Computed values

- Cu_i near the SiO2/Si3N4 interface, 0.5 Å into the amorphous SiO2 from interface 2, bonded to 2 N + 2 O at charge +2, bonded to 1 N + 1 O + 2 Si at charge -1: HSE06 hybrid DFT (remark: one site in one model; this method missed its lab check) a_iso (63Cu, atom with the most spin, q = +2) -320.7 MHz